Simulation summary

SnBiP2 [R-3m, no. 166] was studied in r²SCAN, where its unscreened Drude plasma frequency ħω_p equals 6.84 eV, its lowest of the three principal unscreened plasma energies equals 6.63 eV, its lowest plasmon energy equals 16.70 eV, its interband threshold energy Eib equals 0.49 eV, its localized surface plasmon resonance quality factor −ε1/ε2 at 633 nm equals 0.54 and its total solar absorptance of an opaque surface equals 24 %.